Simulation summary

At the r²SCAN level, an O atom (bonded to 3 Ga at 1.83 to 1.89 Å) in a-InGaO (In:Ga = 1:5) (defect-free, quenched sample 4) (remark: such values missed their lab check; a learned potential made the glass) shows a ¹⁷O C_Q of 6.48 MHz and an asymmetry parameter η of the electric field gradient tensor of 0.40. At the PBEsol on HSE06 geometries level, H_i-Ca_Al in wurtzite AlN (charge +1, spin 1/2, about C1 symmetry, nucleus: Ca with 5 N at 2.17 to 2.86 Å, part of the defect, 2.24 Å from the atom with the most spin) shows a ⁴³Ca quadrupolar coupling constant C_Q of -2.84 MHz and an integrated spin magnetization in the atom's Voronoi volume of 0.047 electrons. According to RPBE on r2SCAN geometries, vacancy-mediated Nb diffusion in cubic W [Pm-3n] (on W's site, paired with a vacancy of W) (remark: the same calculation in r2SCAN missed its lab check on differences between solutes) has an activation energy for diffusion including vacancy formation, thermal equilibrium vacancies of 6.37 eV and an activation energy for diffusion with a frozen-in vacancy concentration of 2.90 eV. According to HSE06 on r2SCAN+rVV10 geometries, Ba-doped polar orthorhombic Hf0.5Zr0.5O2 (Pca2₁) with Ba on 3.12% of cation sites and charge-compensating vacancies on 1.56% of O sites (clamped to the polar phase's (111) plane at -2% biaxial strain, in its own lowest orientation, one quasi-random Zr16Hf15BaO63 cell) (remark: not checked against measurements) has an energy of the highest filled state with respect to the polar Pca2_1 film's, with the anions as the alignment reference of 0.00 eV and a conduction band edge relative to that of the polar Pca21 film, with levels aligned at the anions of 0.00 eV.